According to DD-PBE0 on HSE06 geometries, N on O's site next to interstitial Cu in monoclinic HfO2 (P21/c) (charge +1, spin 1/2, on the O site with 3 Hf at a mean 2.08 Å, about C1 symmetry, nucleus: Hf with 6 O at 2.05 to 2.23 Å and 1 N at 2.14 Å, 2.9 Å from the atom with the most spin) (remark: hardly checked against measurements for such a metal; the isotropic part lacks core polarization) has an isotropic ¹⁷⁷Hf hyperfine coupling a of -5.87 MHz and an axial ¹⁷⁷Hf hyperfine coupling b (A∥ = a + 2b) of -0.16 MHz.

According to HSE06, Y on Hf's site in HfZrO4 (Pc) (polar orthorhombic phase, Hf and Zr in alternate (001) planes, charge 0, spin 1/2, about C1 symmetry, nucleus: Hf with 7 O at 2.09 to 2.21 Å, 2.13 Å from the atom with the most spin) (remark: a lower, rearranged state exists; the defect's images may have set the spin's place; the isotropic part lacks core polarization) has an isotropic ¹⁷⁷Hf hyperfine coupling a of -17.3 MHz and an axial ¹⁷⁷Hf hyperfine coupling b (A∥ = a + 2b) of -0.58 MHz.

At the PBEsol on HSE06 geometries level, La on Hf's site next to a vacancy of O in HfSiO4 (I41/amd) (charge 0, spin 1/2, about Cs symmetry, nucleus: Hf with 8 O at 2.09 to 2.27 Å, 3.62 Å from the atom with the most spin) (remark: this charge is never the stable one; the isotropic part lacks core polarization) shows an isotropic ¹⁷⁷Hf hyperfine coupling a of 27.4 MHz and an axial ¹⁷⁷Hf hyperfine coupling b (A∥ = a + 2b) of 2.33 MHz.